First-principles data

cyclo[CCCH₂CH₂CCCH₂CH₂]* + O* → cyclo[CCCH₂CH₂CCCH₂CH]* + OH* on Ir(211); harmonic transition-state theory on optB88-vdW//rev-vdW-DF2 (remark: the same calculation in rev-vdW-DF2 missed its lab check on barriers); log10 of the forward rate constant in site⁻¹ s⁻¹ at 200 °C and unit coverages -3.0; log10 of the forward rate constant in site⁻¹ s⁻¹ at 300 °C and unit coverages -0.2; log10 of the forward rate constant in site⁻¹ s⁻¹ at 400 °C and unit coverages 1.8; log10 kb (s⁻¹ per site, unit coverages) at 300 °C -1.5
B1 MgO, Nᵢ, net charge -1 e; PBEsol (remark: rough, as an atom is too loosely held to be harmonic); on-site force constant of N along the softest direction 13.0 eV/Å²; on-site force constant of N along the intermediate principal axis 21.8 eV/Å²; largest eigenvalue of the on-site force-constant matrix of N 36.5 eV/Å²
reaction Pt(MeCp)(CH3)3* → Pt(MeCp)(CH3)2* + CH3* on Si-terminated PtSi(011) (axes b < a < c) precovered with 3.8 N(CH3)2 per nm², A = 1.58 nm²; harmonic transition-state theory on r2SCAN+rVV10//rev-vdW-DF2 (remark: the same calculation in rev-vdW-DF2 missed its lab check on clean surfaces' barriers; may be too fast, as any rise to the separated fragments isn't counted); log10 of the rate constant of the forward reaction in s⁻¹ at 200 °C 7.4; log10 of the rate constant of the forward reaction in s⁻¹ at 300 °C 8.3; log10 of the rate constant of the forward reaction in s⁻¹ at 400 °C 8.9; log10 of the reactive sticking probability at 300 °C, assuming no blocking by the layer -5.1
dissociation of OH* into H* and O* on Si-terminated C49 TiSi₂(021) (lattice parameters a < c < b); harmonic transition-state theory on RPBE//rev-vdW-DF2; log10 of the rate constant of the forward reaction in s⁻¹ at 200 °C 4.1; log10 of the rate constant of the forward reaction in s⁻¹ at 300 °C 5.7; log10 of the rate constant of the forward reaction in s⁻¹ at 400 °C 6.8; log10 kb (s⁻¹ per site, unit coverages) at 300 °C 2.6
H₂Se on the (0001) face of low-quartz SiO₂ bearing 9.7 geminal silanol groups per nm², molecular adsorption, coverage 0.70 nm⁻²; r2SCAN+rVV10; closest nonbonded contact between adsorbate Se and surface O 3.38 Å; largest Δd(Se-H) on adsorption 0.002 Å
Cp adsorbed on Hf/N-terminated HfN(100); rev-vdW-DF2 (remark: this method missed its lab check; the program warned about an electronic state); formation energy ΔEf with respect to gaseous CH₄ and H₂ 4.03 eV
gas-phase reaction Si(OH)(OtBu)3 → Si(OH)2(OtBu)2 + Me2C=CH2; transition-state theory on ωB97M(2)//PBE0-D3(BJ) (remark: not checked against measurements); log10[k∞(200 °C)/s⁻¹] -12.2; log10[k∞(300 °C)/s⁻¹] -7.7; log10[k∞(400 °C)/s⁻¹] -4.4
adsorbate-free Si(001)-(2×1), reaction Ga (adatom) + Si (top layer) → Ga (top layer) + Si (adatom) (an adatom's exchange into the top layer), surface supercell of 2.36 nm²; RPBE//r2SCAN+rVV10 (remark: not checked against measurements; a bare dimer is flat rather than buckled in some state); energy of reaction 0.70 eV; reaction energy to the product at the most stable site found 0.31 eV
gas-phase reaction ZnH(OH) → Zn + H2O; transition-state theory on CCSD(T)//PBE0-D3(BJ) (remark: not checked against measurements); log10[k∞(200 °C)/s⁻¹] -16.0; log10[k∞(300 °C)/s⁻¹] -10.7; log10[k∞(400 °C)/s⁻¹] -7.0
diamond cubic Si (Fd-3m), Se_Si, charge +1, spin 1/2, about Td symmetry, nucleus: Si with 4 Si at 2.36 Å, 5.92 Å from the atom with the most spin, mean of 24 alike; r2SCAN on HSE06 geometries (remark: the isotropic part lacks core polarization); ²⁹Si isotropic hyperfine coupling constant -2.69 MHz; anisotropic ²⁹Si hyperfine constant b (A∥ = a + 2b) -0.10 MHz
InGaZnO₄ (P2/m), Ag_Ga, ordered cation sublattice, most stable configuration taken separately for each charge state; HSE06 (remark: not checked against measurements); (1-/0) thermodynamic transition level above the valence band edge 1.54 eV; d(ET − EV)/dp, 0/-1 level 14 meV/GPa; d[EC − ε(0/-1)]/dP 9 meV/GPa
tetragonal (P42/nmc) ZrO2 with Y on 12.5% of the cation sites and compensating vacancies on 3.12% of the O sites, with the dopants clustered on neighbouring sites, stress-free, Zr28Y4O62 cell; r2SCAN+rVV10; Y effective coordination number 7.6; mean bond distance of Y to its bonded neighbours 2.318 Å; Zr effective coordination number 6.8; mean bond distance of Zr to its bonded neighbours 2.158 Å; O effective coordination number 3.5; mean bond distance of O to its bonded neighbours 2.173 Å
Si dangling bond with three O back bonds near the interface of SiO₂ on 4H-SiC{0001} polar faces, 4.6 Å into the amorphous SiO2 from interface 1, the Si face, (0001), of 4H-SiC against SiO2, total charge 0, reaction: Si• + HCl → Si-Cl + H; LC-ωPBE (remark: one path at one site in one model; not checked against measurements); energy of the final state relative to the initial state -0.30 eV
YAG (Y₃Al₅O₁₂) (Ia-3d), B_Y; HSE06 (remark: the carriers may be the host's own; a charge may not be stable; the host's gap may be too narrow); (2-/0) thermodynamic transition level above the valence band edge 5.97 eV; (2-/0) thermodynamic transition level below the conduction band edge 0.32 eV
rutile TiO2 with 1 Nd for Ti and 1 interstitial H in 8 formula units, lowest arrangement found, stress-free, space group P1; DD-PBE0 on r2SCAN+rVV10 geometries (remark: not checked against measurements; the rutile cell is partly reconstructed; 4f levels left out); calculated electronic band gap 3.9 eV
gas-phase reaction MoF5(NHMe) → MoF5 + NHMe; PBE0-D3(BJ); Mo-N internuclear distance to the outgoing ligand in the undissociated reactant 1.912 Å; summed Wiberg-Mayer bond order to the departing ligand 1.17; relaxed force constant of the dissociating bond 374 N/m; net Bader charge on the leaving group in the reactant -0.15 e; non-ZPE-corrected dissociation energy to fragments in their unrelaxed geometries 314 kJ mol⁻¹
the gas-phase reaction Al(CH3CH(CH3)O)(CH3)2 + Si(O)(OSiH3)3 → Al(CH3CH(CH2)O)(CH3)2 + Si(OH)(OSiH3)3, second reactant: a molecular model of a non-bridging oxygen, which is an Si-O radical; surface modeled: silica; transition-state theory with Eckart tunneling on ωB97M-V//ωB97X-D3(BJ) (remark: not checked against measurements; in ωB97M-V at 300 °C it's limited by collisions, so only an upper bound; the pair has a much lower bound form, so the molecule may stay on the site instead; overstated, as the saddle lies below the reactants; the pair may be trapped as a complex); base-10 logarithm of the high-pressure-limit probability of reaction per collision at 100 °C 0.0; base-10 logarithm of the high-pressure-limit probability of reaction per collision at 200 °C 0.0; base-10 logarithm of the high-pressure-limit probability of reaction per collision at 300 °C 0.0; base-10 logarithm of the high-pressure-limit probability of reaction per collision at 400 °C -0.6
gaseous CuCp(CNMe), name: (cyclopentadienyl)(methyl isocyanide)copper; ωB97M-V//ωB97X-D3(BJ); energy of the relaxed cation relative to the cation at the neutral geometry -0.12 eV
amorphous ternary oxide containing indium and gallium in a mole ratio of 1 to 5, Ga atom (bonded to 5 O at 1.81 to 2.30 Å), pristine, quenched model 1; LAK on r2SCAN geometries (remark: such values missed their lab check; a learned potential made the glass); C_Q (e²qQ/h) of ⁷¹Ga -27.1 MHz
the fcc Rh(111) / 7 atomic planes of hcp Ti(0001) / fcc Rh(111) junction, listed from the bottom up, matched at 16:13:16 surface cells, strained by up to 1%, each crystal's close-packed rows turned from the last one's by 14° then 14°, the two leads twinned; r2SCAN (remark: an idealized interface); layer spacing where the lower rhodium meets the titanium 2.10 Å; shortest Rh–Ti distance across the interface between the lower Rh and the Ti layer 2.28 Å
a parallel bilayer of MoS2 in AbA BcB stacking, under a vertical pressure of 4 GPa, sites lettered from the bottom, anions in capitals; rev-vdW-DF2 with spin-orbit coupling (remark: not checked against measurements); valence-band splitting Δv(K) between the two highest bands 126 meV; V_top − V_bottom (mean electrostatic potential at each layer's atoms) -108.7 mV
a-Al₂O₃ (7.2 OH/nm²), reaction Si3H8 → SiH(SiH3)2* + H*, 1.11 nm² surface unit cell, gas-phase pressure of 10 Pa; transition-state theory on rev-vdW-DF2//r2SCAN+rVV10 (remark: this method missed its lab check on sticking probabilities; a higher saddle may lie on the way; a product has no bond to the surface, and might desorb; includes a surface proton's move; one patch of a glass that a learned potential made; the product can fall back, so it assumes a further step that takes 1 s; the slab has a lower form; with estimated vibrations); log10 of the site-normalised net rate (s⁻¹) at 150 °C, parallel reactions not considered -13.2; log10 of the site-normalised net rate (s⁻¹) at 250 °C, parallel reactions not considered -13.5; log10 of the site-normalised net rate (s⁻¹) at 350 °C, parallel reactions not considered -13.7; log10 of the site-normalised net rate (s⁻¹) at 450 °C, parallel reactions not considered -13.9
WF6 adsorbed on hydroxylated wurtzite ZnO(0001), with 5.6 bridging OH per nm², coverage 0.92 per nm², intact; ωB97M-V//r2SCAN+rVV10 (remark: not checked against measurements; the slab has an unscreened polarization field; a bond of the surface opens); ΔE_ads (negative means binding) -3.18 eV
CsHgBr₃ (Pm-3m), r²SCAN geometry; HSE06 + Boltzmann transport with a constant mean free path (remark: the same calculation in r2SCAN missed its lab check; without dispersion, so weakly bound layers or chains may lie too far apart; its Fermi surface is small, so slight doping could change this greatly; the mean Hall coefficient's sign depends on the scattering that is assumed); initial slope dρ_H/dB of the ordinary Hall resistivity at 295 K (negative if electron-like) 150 ×10⁻¹⁰ m³/C
tetragonal P42/nmc Hf₀.₅Zr₀.₅O₂ with Sc substituting 6.25% of the cation sites and charge-compensating vacancies on 1.56% of the O sites, in-plane lattice fixed to the polar phase's (111) plane at -1% biaxial strain, most stable orientation of this phase, one Hf₁₅Zr₁₅Sc₂O₆₃ special quasirandom structure; HSE06 on r2SCAN+rVV10 geometries (remark: not checked against measurements); ΔE_HOMO relative to the polar Pca2_1 film, aligned at the anions -0.08 eV; conduction-band offset relative to the polar Pca21 film (anion-aligned) 0.56 eV
clean Si(001)-2×1 with a single P atom immediately beneath the site, reaction PH3(g) → PH2* + H* (dissociative adsorption) at the two atoms of one dimer (bare Si and bare Si), surface supercell of 2.36 nm²; r2SCAN+rVV10 (remark: this method missed its lab check on barriers); transition state energy with respect to the isolated reactants -0.61 eV; energy barrier of the reverse step 1.84 eV
hexagonal WC, no grain boundaries, completely diffuse surface scattering, orientation average; RPBE + a Boltzmann size-effect model (remark: not checked against measurements; its bulk resistivity comes from a calculation that missed its lab check); resistivity of a 5 nm wide square wire at 295 K 67.8 μΩ cm; resistivity of a 10 nm wide square wire at 295 K 40.6 μΩ cm; resistivity of a 20 nm wide square wire at 295 K 26.7 μΩ cm; resistivity of a 50 nm wide square wire at 295 K 18.2 μΩ cm
clean Si(001)-2×1, with its top two layers of Ge, reaction GeH4(g) → GeH3* + H* (dissociative adsorption) at the two atoms of one dimer (bare Ge and bare Ge), 2.36 nm² cell; HSE06-D3(BJ)//r2SCAN+rVV10 (remark: not checked against measurements); adsorption energy before reaction (negative if bound) -0.46 eV; E(product) − E(separated reactants) -1.74 eV
bare Ru(0001) against amorphous Si₃N₄ having 4.3 NH₂ and 4.3 NH sites per nm², initial uptake of bis(2,4-dimethylpentadienyl)ruthenium after the inhibitor (dimethylamino)trimethylsilane (100 Pa; a full layer wherever it stays), precursor pressure of 10 Pa; transition-state theory on r2SCAN+rVV10 (no better than guessing on published processes) (remark: this method missed its lab check on sticking probabilities; first steps on ideal surfaces, not a film's selectivity; one patch of a glass that a learned potential made; the slab has a lower form; this approach missed its lab check on selectivity; uptake on Ru(0001) may be too high); log10 of the relative uptake rate on Ru(0001) versus Si₃N₄ at 150 °C 3.5; log10 of the relative uptake rate on Ru(0001) versus Si₃N₄ at 250 °C 1.2; log10 of the relative uptake rate on Ru(0001) versus Si₃N₄ at 350 °C -0.1
gaseous SiCl3(StBu), name: (tert-butanethiolato)trichlorosilane; binary-encounter-Bethe (BEB) theory on Hartree-Fock orbitals with an ωB97M-V threshold (remark: not checked against measurements); total electron ionization cross section at 70 eV 24.8 Å²; total electron ionization cross section at 100 eV 24.0 Å²; total electron ionization cross section at 200 eV 18.7 Å²; total electron ionization cross section at 500 eV 10.8 Å²; total electron ionization cross section at 1000 eV 6.47 Å²
hydrogenated amorphous silicon-carbon alloy (a-SiC:H) with 42 at.% H (model composition Si₄₀C₄₄H₆₀), one N2 molecule, guest at the saddle point, in the migration bottleneck of one glass model, centred 1.63 Å from the nearest atom before gas insertion, tightest contact N to H 2.06 Å; r2SCAN+rVV10 (remark: the glass is a bond-switching model; the top is approximate, as no saddle converged); net Bader charge on the molecule -0.07 e; bond length r of the molecule 1.112 Å; maximum atomic displacement of the glass 0.88 Å; deformation energy of the glass 0.45 eV
4H-SiC (P6₃mc), Tiᵢ; DD-RSH-CAM (remark: a lower state may be missing; this method missed its lab check on levels); PL FWHM (300 K, hole capture, initial charge +1) 0.42 eV